PtNi2 (space group I4/mmm), (100) surface, 4.0 Å film by DFT-LDA (remark: doubtful: the cell's symmetry or starting geometry may have kept it from a lower structure) -> work function φ 5.2 eV
Lu2Pd2Pb (space group P4/mbm, tetragonal), (100) surface, 3.8 Å slab by r2SCAN meta-GGA -> work function φ 3.7 eV
MgO, (110) film, approximately 10 Å thick, with Ni on the outermost Mg sites by DFT (PBE) -> work function φ 5.5 eV
VNiF (space group R3m, rhombohedral), (11-20) surface, 6.6 Å slab by DFT (PBE) -> work function φ 3.9 eV